SnHgAgLiS3Te (Cc)
functional: r²SCAN
theoretical density: 5.274 g/cm³
mean nearest-neighbor separation: 2.460 Å
length of lattice vector a: 12.05 Å
b-axis lattice constant: 8.325 Å
unit-cell parameter c: 8.257 Å
β angle of the conventional unit cell: 90.30 °

ordered ScSn0.75Ge0.25 (Pmm2)
functional: r²SCAN
theoretical density: 5.575 g/cm³
mean nearest-neighbor separation: 2.873 Å
length of lattice vector a: 4.051 Å
b-axis lattice constant: 4.195 Å
unit-cell parameter c: 10.67 Å
average nearest-neighbor distance at the 9-coordinate Sn site: 3.000 Å

TeO2Br2 (P4/mmm)
functional: r2SCAN+D3(BJ)
theoretical density: 4.452 g/cm³
mean nearest-neighbor separation: 2.153 Å
length of lattice vector a: 3.823 Å
unit-cell parameter c: 8.150 Å
mean first-shell distance at the Br site: 2.516 Å

NbTlBa2O6 (C2/m)
functional: HSE06
theoretical density: 7.505 g/cm³
mean nearest-neighbor separation: 2.157 Å
length of lattice vector a: 10.27 Å
b-axis lattice constant: 5.929 Å
unit-cell parameter c: 5.955 Å
β angle of the conventional unit cell: 125.4 °

ordered Sn2NTe0.5Se0.5 (P-6m2)
functional: r²SCAN
theoretical density: 7.090 g/cm³
mean nearest-neighbor separation: 2.635 Å
length of lattice vector a: 3.762 Å
unit-cell parameter c: 13.56 Å
average nearest-neighbor distance at the 6-coordinate N site: 2.535 Å

Al2CoCu2 (I4/mmm)
functional: r²SCAN
theoretical density: 6.208 g/cm³
mean nearest-neighbor separation: 2.482 Å
length of lattice vector a: 3.123 Å
unit-cell parameter c: 13.17 Å
average nearest-neighbor distance at the 14-coordinate Cu site: 2.723 Å

Cd3N2 (R-3c)
functional: r²SCAN
theoretical density: 7.687 g/cm³
mean nearest-neighbor separation: 2.264 Å
length of lattice vector a: 5.846 Å
unit-cell parameter c: 15.99 Å
average nearest-neighbor distance at the 4-coordinate Cd site: 2.355 Å
experiment: Cd3N2 (Ia-3): density = 7.67 g/cm³

ordered K0.2Na0.8Br (Immm)
functional: HSE06
theoretical density: 3.037 g/cm³
mean nearest-neighbor separation: 3.000 Å
length of lattice vector a: 4.306 Å
b-axis lattice constant: 6.207 Å
unit-cell parameter c: 21.71 Å
average nearest-neighbor distance at the 6-coordinate Br site: 3.075 Å

SrPO3 (I4/mmm)
functional: r²SCAN
theoretical density: 5.071 g/cm³
mean nearest-neighbor separation: 1.964 Å
length of lattice vector a: 5.361 Å
unit-cell parameter c: 7.594 Å
average nearest-neighbor distance at the 6-coordinate P site: 1.896 Å

PtCo7 (Fm-3m), +3% biaxial strain in the (001) plane
functional: GGA-PBEsol
theoretical density: 11.02 g/cm³
mean nearest-neighbor separation: 2.505 Å
shortest Pt nearest-neighbour distance: 2.505 Å
longest Pt–neighbour distance in the first coordination sphere: 2.586 Å
out-of-plane strain ε_⊥ for the (001) orientation: -3.585 %

Cs2GeCl2At2 (I4/mmm)
functional: r²SCAN
theoretical density: 4.848 g/cm³
mean nearest-neighbor separation: 3.092 Å
length of lattice vector a: 5.464 Å
unit-cell parameter c: 19.03 Å
average nearest-neighbor distance at the 4-coordinate Ge site: 2.732 Å

SrPtZnAs2 (I-4m2)
functional: r²SCAN
theoretical density: 7.992 g/cm³
mean nearest-neighbor separation: 2.706 Å
length of lattice vector a: 4.111 Å
unit-cell parameter c: 12.24 Å
average nearest-neighbor distance at the 4-coordinate Pt site: 2.561 Å

FeOI (P2/c)
functional: rVV10
theoretical density: 5.331 g/cm³
mean nearest-neighbor separation: 2.224 Å
length of lattice vector a: 3.677 Å
b-axis lattice constant: 8.964 Å
unit-cell parameter c: 5.216 Å
β angle of the conventional unit cell: 133.9 °

In4GeO4 (Cmc21)
functional: HSE06
theoretical density: 4.936 g/cm³
mean nearest-neighbor separation: 2.139 Å
length of lattice vector a: 7.062 Å
b-axis lattice constant: 10.11 Å
unit-cell parameter c: 11.23 Å
average nearest-neighbor distance at the 3-coordinate In site: 2.110 Å

Ca2LuNi7P3 (I-4m2)
functional: GGA-PBEsol
theoretical density: 6.818 g/cm³
mean nearest-neighbor separation: 2.384 Å
length of lattice vector a: 3.848 Å
unit-cell parameter c: 24.97 Å
mean first-shell distance at the Ni site: 2.437 Å

ZrCuAu2Te4 (I-42m)
functional: r²SCAN
theoretical density: 7.225 g/cm³
mean nearest-neighbor separation: 2.638 Å
length of lattice vector a: 6.267 Å
unit-cell parameter c: 12.39 Å
average nearest-neighbor distance at the 4-coordinate Zr site: 2.777 Å

Sb2O3 (antimony(III) oxide) (P21/m)
functional: r2SCAN+D3(BJ)
theoretical density: 5.544 g/cm³
mean nearest-neighbor separation: 1.980 Å
length of lattice vector a: 6.916 Å
b-axis lattice constant: 7.553 Å
unit-cell parameter c: 6.973 Å
β angle of the conventional unit cell: 106.5 °
experiment: Sb2O3 (phase not stated): density = 5.82 g/cm³

Pb2AuNi9 (P4/mmm)
functional: r²SCAN
theoretical density: 12.10 g/cm³
mean nearest-neighbor separation: 2.615 Å
length of lattice vector a: 3.739 Å
unit-cell parameter c: 11.19 Å
average nearest-neighbor distance at the 12-coordinate Pb site: 2.660 Å

Cd2SnGeAs2Sb2 (P1)
functional: r²SCAN
theoretical density: 5.614 g/cm³
mean nearest-neighbor separation: 2.583 Å
length of lattice vector a: 6.278 Å
b-axis lattice constant: 6.281 Å
unit-cell parameter c: 7.461 Å
average nearest-neighbor distance at the 4-coordinate Ge site: 2.561 Å

ordered SnZnSe1.75Te0.25 (P3m1)
functional: r²SCAN
theoretical density: 4.849 g/cm³
mean nearest-neighbor separation: 2.594 Å
length of lattice vector a: 4.018 Å
unit-cell parameter c: 34.71 Å
average nearest-neighbor distance at the 4-coordinate Sn site: 3.052 Å

Zn3Ge (Immm)
functional: r²SCAN
theoretical density: 6.882 g/cm³
mean nearest-neighbor separation: 2.497 Å
length of lattice vector a: 4.995 Å
b-axis lattice constant: 5.095 Å
unit-cell parameter c: 5.096 Å
average nearest-neighbor distance at the 12-coordinate Zn site: 2.908 Å

AlLuCl6 (C2)
functional: HSE06+D3
theoretical density: 3.239 g/cm³
mean nearest-neighbor separation: 2.364 Å
length of lattice vector a: 6.372 Å
b-axis lattice constant: 11.04 Å
unit-cell parameter c: 6.411 Å
β angle of the conventional unit cell: 109.4 °

ZrPdCuIn (F-43m)
functional: r²SCAN
theoretical density: 9.104 g/cm³
mean nearest-neighbor separation: 2.814 Å
length of lattice vector a: 6.498 Å
average nearest-neighbor distance at the 8-coordinate Zr site: 2.814 Å

Ti2SnTe3Se3 (P3m1)
functional: rev-vdW-DF2
theoretical density: 5.898 g/cm³
mean nearest-neighbor separation: 2.694 Å
length of lattice vector a: 3.751 Å
unit-cell parameter c: 19.27 Å
average nearest-neighbor distance at the 6-coordinate Ti site: 2.688 Å